interstitial-type H defect near the boundary of non-crystalline Hf$_{0.5}$Zr$_{0.5}$O$_{2}$ on non-crystalline SiO$_{2}$, d = 0.1 Å from interface 1 into a-Hf$_{0.5}$Zr$_{0.5}$O$_{2}$, bonding: 1 O (q = +1), 1 Hf (q = -1) | HSE06 (remark: one site in one model; a metastable level; includes a wider rearrangement of the stack; not converged with the cell's size; this method missed its lab check) | transition level above valence band of amorphous Hf0.5Zr0.5O2 (0/-1): 1.78 eV | transition level below conduction band of amorphous Hf0.5Zr0.5O2 (0/-1): 3.53 eV | transition level above valence band of amorphous SiO2 (0/-1): 2.56 eV | transition level below conduction band of amorphous SiO2 (0/-1): 4.92 eV